Computed values

Task: estimate the DFT-PBEsol result for Al2GaInO6 (No. 146) (+1.5% uniaxial strain along [11-20]).
Answer: electron effective mass 0.30 m0

Task: estimate the DFT-PBE result for CdHgAsI (R3m, No. 160) (-2% (0001) biaxial strain).
Answer: volume per atom 36.6 Å^3/atom